the transition state for diffusion of F into the Si-terminated C49-TiSi2(021) surface (axes a < c < b, 1.2 F atoms/nm², between its most stable site up to 2.37 Å deep and that 2.37 to 4.73 Å deep) was studied in rev-vdW-DF2 (remark: the real surface would probably be partly covered by its own adatoms), where its lower of the two F vibrational frequencies perpendicular to the path (host atoms fixed) equals 245 cm^-1 and its higher of the two F vibrational frequencies perpendicular to the path (host atoms fixed) equals 570 cm^-1.
Within rev-vdW-DF2, atomic fluorine adsorbed on the silicon-terminated (110) surface of Mo3Si (weakest-bound F at 4.4 atoms/nm² (3/cell), most stable site, others still adsorbed) is found to have a ν_min(F) (lowest of 3 modes, fixed host) of 95 cm^-1, a middle of three vibrational eigenfrequencies with only the F atom free to move of 120 cm^-1 and a vibrational wavenumber of F in the frozen host (highest of its three modes) of 606 cm^-1.
interstitial F in the W(110) subsurface (F coverage 10.5 atoms/nm² (6 per cell), most weakly bound atom at its most stable subsurface site within 2.15 Å of the surface, the rest staying adsorbed) was studied in rev-vdW-DF2, where its ν_min(F) (lowest of 3 modes, fixed host) equals 259 cm^-1, its middle of three vibrational eigenfrequencies with only the F atom free to move equals 446 cm^-1 and its vibrational wavenumber of F in the frozen host (highest of its three modes) equals 543 cm^-1.